Simulation summary

crystal; symmetry; case; functional; average outward displacement of the defect's nearest neighbors [Å]; max. displacement of host atoms [Å]
2H-MoS2; P63/mmc; neutral S vacancy, 24-atom cell; PBE+D3(BJ); -0.026; 0.039
ordered Mg0.2Zn0.8O; R3m, #160; neutral point defect Vac_Zn (site 1 of 4), 30-atom simulation cell; DFT (PBEsol); 0.216; 0.235
SbSeI; P21/c, #14; neutral point defect I_Se, 36-atom simulation cell; PBE+D3(BJ); 0.213; 0.217
Ga2Al2PSb3; R3m, #160; neutral point defect P_Ga (next to 3 P and 1 Sb), 32-atom simulation cell; DFT (PBEsol); -0.002; 0.183
stishovite (SiO2); P42/mnm; neutral Si vacancy, under -3.6% of biaxial strain in the (001) plane, 24-atom cell; DFT (PBE); 0.094; 0.125
InAlAsSb; Pmm2, #25; neutral point defect Sb_Al, 32-atom simulation cell; DFT (PBE); 0.230; 0.366
InGa3GeO8; P1, #1; neutral point defect Vac_O (site 2 of 8), 26-atom simulation cell; DFT-LDA; -0.063; 0.245
WMo; Cmmm; neutral W vacancy, 32-atom cell; DFT (PBE); -0.021; 0.028
Zn4S3O; P-43m, #215; neutral point defect Vac_Zn, 32-atom simulation cell; DFT (PBE); 0.036; 0.352
Hf6C5; C2/m, #12; neutral point defect Vac_Hf (site 2 of 2), 33-atom simulation cell; r2SCAN meta-GGA; 0.123; 0.142
Ga2AlPSb2; P3m1; neutral Sb vacancy (next to 3 Al and 1 Ga), 24-atom cell; r2SCAN meta-GGA; -0.214; 0.404
NbW2SnS8; P-6m2, #187; neutral point defect Sn_S (site 1 of 4), 36-atom simulation cell; r²SCAN+rVV10; 0.041; 0.406
ordered GaP0.2As0.8; Cm, #8; neutral point defect Vac_As (site 1 of 4), 30-atom simulation cell; r2SCAN meta-GGA; -0.237; 0.327
L21 MnRh2Ti; -; neutral point defect Mn_Rh, 32-atom simulation cell; DFT (PBEsol); -0.056; 0.061
Cs2SnBrI5; I4mm; neutral I-on-Sn antisite, 36-atom cell; r2SCAN meta-GGA; 0.151; 0.203
TaWMo4P6; Pmm2, #25; neutral point defect Vac_P (site 3 of 4), 24-atom simulation cell; DFT (PBEsol); 0.000; 0.083